Calculated properties

With r2SCAN, we obtain for ordered Ni<sub>2</sub>CuGa<sub>0.5</sub>Al<sub>0.5</sub> in Pmm2 a ΔE<sub>f</sub> of -0.31 eV per atom.
Calculations on Tl<sub>2</sub>SiOF<sub>4</sub> in P4/mbm with r2SCAN yield a theoretical density of 6.95 g/cc, an energy relative to competing phases of 98 meV atom⁻¹ and an energy of cohesion of 4.45 eV per atom.
With HSE06, we obtain for Al<sub>4</sub>CO<sub>4</sub> in Cmc2<sub>1</sub> a calculated minimum direct energy gap of 4.98 eV.
Calculations on D019 Fe<sub>3</sub>Ge in P6<sub>3</sub>/mmc with PBE yield a magnetic moment of 1.60 μB per atom. Experiment gives Fe3Ge (P63/mmc) a saturation moment per atom of 1.65 μB (ε (hexagonal)).
Calculations on TiNaCs<sub>2</sub>F<sub>6</sub> in R-3m with PBE yield a maximum local magnetic moment of 0.70 Bohr magnetons, a μ<sub>0M</sub> of 0.06 T and a ferromagnetic stabilization energy relative to the lowest competing magnetic order of 0.0 meV per magnetic atom.
Calculations on Na2ZnSnS4 in I-4 with r2SCAN yield a volume of 24.6 A^3/atom.
Calculations on perovskite CoMgH<sub>3</sub> with PBE yield a magnetic moment of 0.00 μB per atom.
With r2SCAN+U, we obtain for Cr<sub>2</sub>CuO<sub>4</sub> in I4<sub>1</sub>/amd a spin polarisation of the current along its most favourable direction of 0.0 %, a maximum altermagnetic spin splitting of 0.00 eV and a mean altermagnetic band splitting of 0.000 eV.